DFT results

r2SCAN+rVV10 run on polar Pca2₁ orthorhombic ZrO2, (101) film at +1% biaxial strain finished: average effective coordination number of Zr = 6.7, mean bond length around Zr = 2.153 Å, average effective coordination number of O = 3.4, mean bond length around O = 2.152 Å